DFT results

TaNbC$_2$ [R-3m, No. 166] | DFT-LDA | crystal density 11.50 g/cc | mean nearest-neighbour distance 2.203 Å | lattice parameter along the a axis 3.122 Å | cell parameter along the c axis 15.29 Å | average distance from the Nb site to its 6 nearest neighbors 2.216 Å
Sr$_4$Fe$_3$F$_{14}$ [P-62m, No. 189] | PBE+U | E$_{form}$ -3.50 eV atom⁻¹
BaSrNb2O6 [P4/mmm] | MACE-MPA-0 (machine-learned potential) (remark: without LO-TO splitting) | highest phonon wavenumber at q = 0 (without LO–TO splitting) 576 cm⁻¹
Ge$_3$HfO$_8$ [Immm, No. 71], [010] axis strained by +1.5%, remaining dimensions unchanged | HSE06@PBE | calculated E$_g$ 3.19 eV
Mg6LaAg [Amm2], at 1.5 GPa | GGA-PBE | mean atomic volume 23.8 Å^3/atom
Pt$_3$Cd$_3$Pb$_2$ [Pmm2, No. 25] | GGA-PBE | E$_{form}$ -0.07 eV atom⁻¹
SrPt$_2$ [Fd-3m, No. 227] | LAK | density of states N(E) averaged over approximately E$_F$ ± 0.2 eV 0.610 states/eV per atom
zircon-type yttrium arsenate, [100] axis strained by +1.6%, remaining dimensions unchanged | GGA-PBE | mean nearest-neighbour distance 1.824 Å | minimum distance from Y to its nearest neighbors 2.327 Å | longest Y bond length in the first coordination shell 2.432 Å
ReMoWO$_9$ [P3m1, No. 156] | r²SCAN | calculated E$_g$ 0.00 eV
W2TeO9 [Cmmm] | GGA-PBEsol (remark: doubtful) | electron band mass 0.25 m0
zirconium diselenide (ZrSe$_2$) [Pca2$_1$, No. 29] | r2SCAN+rVV10 | calculated E$_g$ 0.87 eV; vs experimental value: ZrSe2 (1T, P-3m1): band gap = 1.1 eV
SnGeSi8 [R3m], +0.75% biaxial strain in the (0001) plane | PET-OMAD-S (machine-learned potential) | mean atomic volume 21.7 Å^3/atom